LiBaBr3 [Cmcm] by a symmetry test for piezoelectricity → largest piezoelectric shear coefficient 0.0 pC/N
Rb3TaSe4 [Pnma] by DD-r2SCANH with spin-orbit coupling → theoretical band gap 4.1 eV
monoclinic LaTaO₄, start: r²SCAN by GW (G0W0@r2SCAN) → theoretical band gap 5.5 eV
Cs₂CrCl₆ [#225] by r2SCAN+U → formation energy -1.7 eV per atom